[HSE06//r²SCAN+rVV10] AlN(10-10) with one OH on each top Al and one H on each top N, after 1.1 OH per nm² are replaced by Br, simulation cell with a 0.93 nm² cross-section parallel to the surface (remark: the starting surface has a lower form): ΔE_vac vs. the unmodified surface (referenced to the potential deep in the slab) = 0.37 eV
[r2SCAN] Ru at the Σ9 (114)[1-10] symmetric tilt grain boundary in fcc Cu, substituting for Cu, 0.92 solute atoms per nm² (remark: a lower structure may exist): smallest distance between an ruthenium atom and any copper atom = 2.56 Å, Bader charge on the ruthenium solute = -0.20 e, Δδn (normal expansion, relative to clean GB) = 0.01 Å
[RPBE//r²SCAN+rVV10] fluorinated anatase TiO2(101) carrying 10.3 F/nm², reaction Ti(Me2amd)* + 3 F* → Ti vacancy + TiF3(Me2amd)(g) (Me2amd = N,N'-dimethylacetamidinate) at a top Ti atom (originally bonded to 4 O and 2 F), simulation cell with a 1.16 nm² cross-section parallel to the surface (remark: not checked against measurements): desorption energy of the volatile etch product = 0.68 eV
[RPBE] Ti substituting for Ni at the Σ5 (210)[001] symmetric tilt grain boundary in fluorite NiSi2, 1 solute atom per 1.30 nm² (remark: not checked against measurements): segregation energy from its most stable form, off the lattice sites beside an empty Ni site, in bulk NiSi2 (negative if bound) (most stable site) = -1.55 eV
[PBE0-D3(BJ)//ωB97X-D3(BJ)] vapor-phase oxidative addition (OA) step IrH(CO)3 + CH3CH2I → IrH(C2H5)I(CO)3 (remark: the same calculation in ωB97M-V missed its lab check on transition metals' reaction enthalpies): reaction enthalpy ΔHr (298 K) = -111.2 kJ mol⁻¹
[DD-PBE0] F interstitial in amorphous InGaZnO4 (cooling rate 3 K/ps) (remark: a learned potential made the glass; not checked against measurements; a lower hop is often missed; one hop doesn't show how mobile it is): σ over sites of the minimum single-hop migration barrier, F at q = -1 = 0.40 eV
[PBE0-D3(BJ) on r²SCAN+rVV10 geometries] Na2Si2O5 in non-crystalline form, reaction Si-O + HF → Si-F + H-O of one molecule with one Si-O bond, scission of a representative 1.67 Å bond, with 4 O around the attacked silicon and 2 Si subtending 128° at the leaving oxygen (remark: barely checked against measurements; a learned potential made the glass; other bonds change too; probably about 0.2 eV too low, to judge by coupled cluster on molecules; the search is unsure in glasses with a metal; the highest of 2 saddles): relative TS energy ΔETS (w.r.t. the gas-phase reactant and guest-free glass) = 0.77 eV
[rev-vdW-DF2] elementary step Si3H8* → SiH3SiHSiH3* + H* on the Co/Si-terminated CoSi(100) surface precovered by 0.6 iPr-dad nm⁻², 1.56 nm² cell, iPr-dad: 1,4-diisopropyl-1,4-diazabutadiene (remark: not checked against measurements; an adsorbate has partly split; an adsorbed state may be short-lived; it may split as it lands): energy of reaction with all species adsorbed separately = -0.64 eV
[DD-r²SCAN] monoclinic ZrO2 (space group P21/c), Nb on Zr's site next to Y on Zr's site, in its lowest form at each charge (remark: not checked against measurements): V_rel (q = -1, EF = VBM) = 5.1 Å3, trace of the relaxation volume tensor for q = -1, EF at the CBM = 4.8 Å3
[HSE06] rutile tin dioxide, osmium replacing tin, charge +1, spin 3/2, about D2h symmetry, nucleus: O with 1 Os at 1.98 Å and 2 Sn at 2.12 Å, 1.98 Å from the atom with the most spin, mean of 2 alike: smallest-magnitude principal value of the ¹⁷O hyperfine tensor = 0.23 MHz, ¹⁷O HFC principal value Aii (second largest in magnitude) = 4.84 MHz, ¹⁷O A-tensor eigenvalue of largest magnitude = -8.90 MHz, A_iso^core(¹⁷O) = 3.82 MHz
[PBEsol] Si at the Ir(111)/β-Si3N4(0001) coincidence interface, areal solute density 1/1.60 nm⁻², commensurate 25:3 surface cells, θ = 30°, ε(Si3N4) = 3.2%, 3.2% (remark: not checked against measurements; an idealized interface, with no sites tried inside the Si3N4): solute segregation energy to the lowest-energy site from a substitutional site in bulk Ir (negative if bound) = -1.31 eV
[LC-ωPBE-D3(BJ)/SMD//B3LYP-D4] aqueous Si-N scission with H2F3⁻ as the etching species (Si(CH3)2(NH2)-NHSiH3 cluster for SiCN), plus 3 explicit H2O, etchant conc. 1 M, proceeding associatively (remark: this method missed its lab check): ΔG(INT3, adduct) vs. separated reactants at 25 °C = -6.6 kJ mol⁻¹, free energy of the product complex with respect to the isolated reactants at 25 °C = -52.3 kJ mol⁻¹